HfTiZr2Si4O16 (C2)
functional: r2SCAN
computed bandgap energy: 2.8 eV

(001)-oriented anatase-type zirconia surface, 8.0 Å film
functional: PBEsol
computed bandgap energy: 3.3 eV
lab value: bulk ZrO2 (phase not stated): band gap 5.8 eV (indirect)